Computed values

## film of cubic CdSe(110) on inverse perovskite K3AuO(110)
r2SCAN+rVV10 with HSE06 band edges results
VBM of CdSe relative to K3AuO: -1.37 eV
CBM of CdSe relative to K3AuO: -1.38 eV